Calculated properties

According to BEEF-vdW, IrCu in R-3m has a calculated E_g of 0.00 eV. According to HLE17, K2CaCdSb2 in P-4m2 (uniaxially strained by +2.4% along [100]) has a calculated E_g of 1.13 eV.